With r2SCAN, we obtain for orthorhombic ZnNi$_{6}$B$_{3}$ (Cmc2$_{1}$) a color coordinate L* of 77, a CIE 1976 a* coordinate of 1, a colour coordinate b* of 10 and a chroma C* of 10. With r2SCAN, we obtain for tetragonal Ni$_{4}$Mg$_{8}$Ca (I4/mmm) a color coordinate L* of 81, a CIE 1976 a* coordinate of -1, a colour coordinate b* of -9 and a chroma C* of 9. With r2SCAN, we obtain for tetragonal Sn$_{2}$PdMg$_{2}$ (I4$_{1}$/amd) a color coordinate L* of 81, a CIE 1976 a* coordinate of 1, a colour coordinate b* of 1 and a chroma C* of 1. Calculations on tetragonal Al$_{4}$Pd$_{3}$Ca$_{2}$Si (P$\bar{4}$m2) with r2SCAN yield a color coordinate L* of 83, a CIE 1976 a* coordinate of -1, a colour coordinate b* of 5 and a chroma C* of 5. With r2SCAN, we obtain for Ta3Nb4Au (Pmmm) a color coordinate L* of 81, a CIE 1976 a* coordinate of -1, a colour coordinate b* of 7 and a chroma C* of 7. Calculations on orthorhombic Al$_{2}$AuLa (Cmcm) with r2SCAN yield a color coordinate L* of 82, a CIE 1976 a* coordinate of -3, a colour coordinate b* of 1 and a chroma C* of 3. With r2SCAN, we obtain for tetragonal ZnPd$_{3}$Hf$_{2}$ (P4mm) a color coordinate L* of 72, a CIE 1976 a* coordinate of -2, a colour coordinate b* of 1 and a chroma C* of 2. Calculations on tetragonal Pd$_{9}$NbY$_{2}$ (P4/mmm) with r2SCAN yield a color coordinate L* of 79, a CIE 1976 a* coordinate of 5, a colour coordinate b* of 1 and a chroma C* of 5. Calculations on tetragonal Zn$_{2}$NbHf (P4/mmm) with r2SCAN yield a color coordinate L* of 74, a CIE 1976 a* coordinate of -1, a colour coordinate b* of -2 and a chroma C* of 2. Calculations on tetragonal AuCu$_{15}$Rh$_{4}$ (P4/mmm) with r2SCAN yield a color coordinate L* of 83, a CIE 1976 a* coordinate of 1, a colour coordinate b* of 3 and a chroma C* of 4. With r2SCAN, we obtain for rhombohedral Al$_{2}$Cu$_{15}$Ca$_{2}$ (R$\bar{3}$m) a color coordinate L* of 86, a CIE 1976 a* coordinate of 1, a colour coordinate b* of 5 and a chroma C* of 5. Calculations on hexagonal Ca$_{3}$Sr$_{2}$Si$_{7}$ (P$\bar{6}$2m) with r2SCAN yield a color coordinate L* of 67, a CIE 1976 a* coordinate of 0.00, a colour coordinate b* of -7 and a chroma C* of 7. Calculations on tetragonal Pt$_{12}$Mg$_{3}$Si (P4/mmm) with r2SCAN yield a color coordinate L* of 84, a CIE 1976 a* coordinate of -1, a colour coordinate b* of 1 and a chroma C* of 2. With r2SCAN, we obtain for Y6Ru5Ga (Immm) a color coordinate L* of 74, a CIE 1976 a* coordinate of 4, a colour coordinate b* of 10 and a chroma C* of 11. With r2SCAN, we obtain for tetragonal ordered Sr$_{0.5}$Ca$_{0.5}$Zn (P4/mmm) a color coordinate L* of 82, a CIE 1976 a* coordinate of -3, a colour coordinate b* of -1 and a chroma C* of 3. Calculations on monoclinic GaAu$_{5}$Pd$_{4}$ (C2/m) with r2SCAN yield a color coordinate L* of 82, a CIE 1976 a* coordinate of 0.00, a colour coordinate b* of 6 and a chroma C* of 6. With r2SCAN, we obtain for V4CoIr4 (I4/mmm) a color coordinate L* of 85, a CIE 1976 a* coordinate of -1, a colour coordinate b* of 0.00 and a chroma C* of 1. Calculations on Y5In2Ge2 (Cmce) with r2SCAN yield a color coordinate L* of 73, a CIE 1976 a* coordinate of 0.00, a colour coordinate b* of 4 and a chroma C* of 4. Calculations on monoclinic GaCa$_{2}$Si$_{2}$ (C2/m) with r2SCAN yield a color coordinate L* of 70, a CIE 1976 a* coordinate of -2, a colour coordinate b* of -4 and a chroma C* of 4. With r2SCAN, we obtain for monoclinic Ti$_{6}$NS$_{2}$ (C2/m) a color coordinate L* of 79, a CIE 1976 a* coordinate of 0.00, a colour coordinate b* of 2 and a chroma C* of 2. With r2SCAN, we obtain for Rh4IrZn5 (P4/mmm) a color coordinate L* of 73, a CIE 1976 a* coordinate of -1, a colour coordinate b* of -5 and a chroma C* of 5. Calculations on monoclinic AuIr$_{2}$Y$_{6}$Te$_{3}$ (C2/m) with r2SCAN+rVV10 yield a color coordinate L* of 61, a CIE 1976 a* coordinate of -1, a colour coordinate b* of -8 and a chroma C* of 8. Calculations on tetragonal Ba$_{4}$SbAs$_{2}$ (I$\bar{4}$2d) with r2SCAN+rVV10 yield a color coordinate L* of 64, a CIE 1976 a* coordinate of -4, a colour coordinate b* of 3 and a chroma C* of 5. With r2SCAN, we obtain for BiPtAlO6 (P-31c) a color coordinate L* of 48, a CIE 1976 a* coordinate of 2, a colour coordinate b* of 0.00 and a chroma C* of 2. Calculations on Y2AgSi2 (P4/mbm) with r2SCAN yield a color coordinate L* of 71, a CIE 1976 a* coordinate of 2, a colour coordinate b* of -4 and a chroma C* of 4. Calculations on monoclinic GaAu$_{2}$Ag$_{8}$ (C2/m) with r2SCAN yield a color coordinate L* of 94, a CIE 1976 a* coordinate of -3, a colour coordinate b* of 14 and a chroma C* of 15. With r2SCAN, we obtain for orthorhombic Sn$_{7}$Ni$_{2}$Ca$_{3}$ (Cmmm) a color coordinate L* of 76, a CIE 1976 a* coordinate of 4, a colour coordinate b* of -6 and a chroma C* of 7. Calculations on LaZnSi (Pmmm) with r2SCAN yield a color coordinate L* of 73, a CIE 1976 a* coordinate of 0.00, a colour coordinate b* of 0.00 and a chroma C* of 0.00. Calculations on orthorhombic ordered Zr$_{0.25}$Ti$_{0.75}$ (Pmm2) with r2SCAN yield a color coordinate L* of 83, a CIE 1976 a* coordinate of 1, a colour coordinate b* of 3 and a chroma C* of 3. Calculations on monoclinic La$_{4}$PCl$_{5}$ (C2/m) with r2SCAN+rVV10 yield a color coordinate L* of 53, a CIE 1976 a* coordinate of 17, a colour coordinate b* of 8 and a chroma C* of 19. With r2SCAN, we obtain for Zr2RhAu3 (P4mm) a color coordinate L* of 75, a CIE 1976 a* coordinate of 1, a colour coordinate b* of -4 and a chroma C* of 4. Calculations on tetragonal Zn$_{7}$PdBa$_{2}$ (P$\bar{4}$m2) with r2SCAN yield a color coordinate L* of 84, a CIE 1976 a* coordinate of 2, a colour coordinate b* of 4 and a chroma C* of 4.